Simulation summary

amorphous InGaZnO4 cooled from the melt at 270 K/ps, O atom (neighbours Ga at 1.81 Å (which has 4 O), In at 2.09 Å (6 O), In at 2.14 Å (6 O)), quenched, defect-free, sample ID 6
functional: LAK ΔSCF on r²SCAN geometries
remark: not checked against measurements; a learned potential made the glass
oxygen 1s core-level binding energy minus its mean value in the film without defects: -0.10 eV

the reaction CO2* → CO* + O* on Mo(111)
functional: harmonic transition-state theory on r²SCAN+rVV10//rev-vdW-DF2
remark: the same calculation in rev-vdW-DF2 missed its lab check on barriers
lg(k_fwd/s⁻¹) at 200 °C: 7.8
lg(k_fwd/s⁻¹) at 300 °C: 8.7
lg(k_fwd/s⁻¹) at 400 °C: 9.4
log10 kb (s⁻¹ per site, unit coverages) at 300 °C: 2.9
common logarithm of the reaction probability per molecule striking the surface from the gas at 300 °C: 0.0

reaction Rh(C2H4)2(Cp)* → Rh(C2H4)(Cp)* + C2H4* on Rh(111) precovered with 5.1 H per nm², 1.57 nm² of surface per periodic cell
functional: rev-vdW-DF2
remark: this method missed its lab check on clean surfaces' barriers; a lower path, on which other bonds change too, may exist; only an estimate, as no saddle converged
activation energy (Ea) relative to the adsorbed reactant state: 1.17 eV
change in transition-state energy from the clean surface, with both energies relative to the gas: -0.34 eV

an adlayer of NO on Si-terminated C54-TiSi2(111), 1.36 nm² cell
functional: rev-vdW-DF2
remark: not checked against measurements; the surface itself rearranges; at best metastable in rev-vdW-DF2; a structure isn't fully relaxed
coverage-averaged adsorption energy at 10.3/nm², per adsorbate, negative when stable: -2.12 eV

bare CoSi2(111) slab whose topmost trilayer is Si–Co–Si, C atom (bonded to H and 2 C, and to Si of the surface) of intact adsorbed MgCp2, adsorption density 0.91 nm⁻²
functional: PBEsol ΔSCF on r²SCAN+rVV10 geometries
remark: not checked against measurements; partly dissociated, with a bond stretched by over 18%
core-level C 1s binding-energy shift (relative to C bonded to H, 2 C and Mg in gaseous MgCp2, after adding the adsorbate-free surface's work function): -0.42 eV

Ir3Si (I4/mcm), r2SCAN structure
functional: DFT (r2SCAN)
specific Sharvin conductance, (001) plane: 0.399 ×10¹⁵ S/m²
specific Sharvin conductance, (100) plane: 0.387 ×10¹⁵ S/m²
specific Sharvin conductance, (110) plane: 0.391 ×10¹⁵ S/m²
specific Sharvin conductance, (101) plane: 0.398 ×10¹⁵ S/m²
specific Sharvin conductance, (111) plane: 0.401 ×10¹⁵ S/m²

cubic Ta (Im-3m), free-standing 0.48 nm thick (111) film, 5 monolayers, 300 K, transport along [10-1]
functional: PBEsol + non-self-consistent spin-orbit coupling on rescaled r²SCAN geometries
remark: not checked against measurements; functionals differ widely on its moments
ballistic conductance per unit width at E − EF = -0.2 eV: 4.20 G₀/nm
ballistic conductance per unit width at E − EF = -0.1 eV: 3.89 G₀/nm
ballistic conductance per unit width at E − EF = +0.1 eV: 4.80 G₀/nm
ballistic conductance per unit width at E − EF = +0.2 eV: 4.88 G₀/nm

reaction HfCl* + H* → Hf* + HCl* on Si-terminated HfSi(210) (axes b < c < a)
functional: optB88-vdW//rev-vdW-DF2
remark: the same calculation in rev-vdW-DF2 missed its lab check; freeing the products takes more than this barrier; no saddle, and the path may rise further; a reactant or product has no intact minimum
activation energy along the proposed path, from separately adsorbed reactants: 2.62 eV